HSE06 predicts that SrLa17Sc6O36 (strontium lanthanum scandium oxide) in P1, no. 1 has a formation energy from the elements of -3.5 eV atom⁻¹. r²SCAN+rVV10 gives Hf2Ge in I4/mcm a formation energy from the elements of -0.7 eV atom⁻¹. r²SCAN gives Mo2IrB2 (molybdenum iridium boride) in Pnnm, no. 58 a formation energy from the elements of -0.4 eV atom⁻¹. r²SCAN gives Fe4Ti2O9 (iron titanium oxide) in Cc, no. 9 a formation energy from the elements of -2.3 eV atom⁻¹. r²SCAN predicts that TiTa2C2 (titanium tantalum carbide) in C2/c, no. 15 has a formation energy from the elements of -0.7 eV atom⁻¹. r²SCAN+rVV10 predicts that Bi3InS6 (bismuth indium sulfide) in P2_1/m, no. 11 has a formation energy from the elements of -0.5 eV atom⁻¹. r²SCAN gives Ni6SiS2 in I-4m2 a formation energy from the elements of -0.4 eV atom⁻¹. r²SCAN+U gives As2Fe2H2O10Pb in Cc, no. 9 a formation energy from the elements of -1.5 eV atom⁻¹. r²SCANh predicts that Ag40AlSb7S32 in Cm has a formation energy from the elements of -0.2 eV atom⁻¹. r²SCAN+U gives BaNi2F6 in P-31m a formation energy from the elements of -2.9 eV atom⁻¹. PBE0 gives Ba2HfO4 (barium hafnium oxide) in I4/mmm, no. 139 a formation energy from the elements of -3.3 eV atom⁻¹. r²SCAN gives IrAsSe in P213 a formation energy from the elements of -0.6 eV atom⁻¹. r²SCAN predicts that intermetallic Sc2Cu17 in P6_3/mmc, no. 194 has a formation energy from the elements of -0.1 eV atom⁻¹. PBEsol gives Pr2Ni3Ge5 in Ibam a formation energy from the elements of -0.7 eV atom⁻¹. r²SCAN predicts that SmPd3Se4 (samarium palladium selenide) in Pm-3n, no. 223 has a formation energy from the elements of -0.9 eV atom⁻¹. r²SCAN gives Ga7Ta8TcF48 (gallium tantalum technetium fluoride) in P1, no. 1 a formation energy from the elements of -3.0 eV atom⁻¹. r²SCAN+rVV10 predicts that N2OTi2 in Cmc2_1, no. 36 has a formation energy from the elements of -2.0 eV atom⁻¹. r²SCAN+rVV10 gives LaO4Sr in Amm2, no. 38 a formation energy from the elements of -2.5 eV atom⁻¹. r²SCAN predicts that Be35WSe36 (beryllium tungsten selenide) in P3m1, no. 156 has a formation energy from the elements of -0.8 eV atom⁻¹. r²SCAN gives Li4TiO4 in Cmcm a formation energy from the elements of -2.6 eV atom⁻¹. r²SCAN+rVV10 gives intermetallic MnNi7 in Fm-3m, no. 225 a formation energy from the elements of -0.1 eV atom⁻¹. r²SCAN+U predicts that Ba7O48TeW16 in P1, no. 1 has a formation energy from the elements of -2.4 eV atom⁻¹. r²SCAN gives intermetallic Ti2Ni2Ga in P4_2/mnm, no. 136 a formation energy from the elements of -0.5 eV atom⁻¹. HSE06 predicts that Bi8In3Nb4O28Sc in P2/m, no. 10 has a formation energy from the elements of -1.9 eV atom⁻¹. r²SCAN predicts that CsCaFe4P4 (cesium calcium iron phosphide) in P4/mmm, no. 123 has a formation energy from the elements of -0.6 eV atom⁻¹. PBEsol gives Zr2Ni3Si4 (zirconium nickel silicide) in Cmce, no. 64 a formation energy from the elements of -0.9 eV atom⁻¹. r²SCAN+rVV10 gives Ag3BiSe4 (silver bismuth selenide) in P2/c, no. 13 a formation energy from the elements of -0.1 eV atom⁻¹. r²SCAN gives ThIr2Si2 in I4/mmm a formation energy from the elements of -1.1 eV atom⁻¹. HSE06 gives ordered Sn0.5Ge0.5O2 in P2_1/c, no. 14 a formation energy from the elements of -1.7 eV atom⁻¹. r²SCAN gives intermetallic Mg7Hf2Ni2 in Cmmm, no. 65 a formation energy from the elements of -0.2 eV atom⁻¹. optB86b-vdW gives LaOSbSe2 in P4/nmm, no. 129 a formation energy from the elements of -1.8 eV atom⁻¹. r²SCAN+rVV10 gives In3S2Sb in Pmn2_1, no. 31 a formation energy from the elements of -0.4 eV atom⁻¹.